| crystal | symmetry | method | remark | bulk modulus [GPa] |
|---|---|---|---|---|
| monoclinic AlAsGa3N3 | Pm, no. 6 | PBEsol | - | 138 |
| trigonal Al5InSb6 | P31m, no. 157 | PBEsol | - | 52 |
| monoclinic Cu2MnZn6 | C2/m, no. 12 | PET-OMat-S (machine-learned potential) | not the ground state | 91 |
| tetragonal Ag3Ba2S2Se2 | I4/mmm, no. 139 | SevenNet-l3i5 (machine-learned potential) | - | 40 |
| tetragonal Rh9W2Zn | P4/mmm, no. 123 | PET-OMAD-S (machine-learned potential) | - | 264 |
| monoclinic NiPS | P21/c, no. 14 | MACE-MPA-0 (machine-learned potential) | - | 103 |
| tetragonal Ga4Rh5Ti | P4/mmm, no. 123 | PBEsol | - | 212 |
| tetragonal Mo13Nb2Ta | P4/mmm, no. 123 | MACE-MPA-0 (machine-learned potential) | - | 303 |
| monoclinic Ni5Pt2 | C2/m, no. 12 | PBEsol | - | 242 |
| monoclinic AlCu4GaNi6 | C2/m, no. 12 | SevenNet-l3i5 (machine-learned potential) | - | 164 |
| RhAuCuZn | F-43m | PET-OMAD-S (machine-learned potential) | - | 175 |
| monoclinic AuPd5 | C2/m, no. 12 | EAM (force field) | - | 185 |
| monoclinic Br5ClLi4Rb2 | C2, no. 5 | PET-OMAD-S+D3(BJ) (machine-learned potential) | - | 24 |
| monoclinic BaO8Sn3Sr | Cm, no. 8 | rigid-ion Morse (force field) | - | 91 |
| triclinic CuInSe2SnTe2 | P1, no. 1 | PET-MAD-S 1.6+D3(BJ) (machine-learned potential) | - | 33 |
| rhombohedral Ba2O9Si3Sr | R-3m, no. 166 | SevenNet-l3i5+D3(BJ) (machine-learned potential) | - | 135 |